Simulation summary

- Bi₂HfO₄S (P4/mmm, no. 123): G₀W₀@r2SCAN G₀W₀ onset energy for fast impact ionization by hot electrons 7.3 eV, calculated E_g (G0W0, as used in the ionization rates) 1.77 eV, fast impact ionisation onset E_onset for holes (G₀W₀) 5.9 eV, hot-electron lifetime 15 eV above the conduction band edge (G0W0) 0.82 fs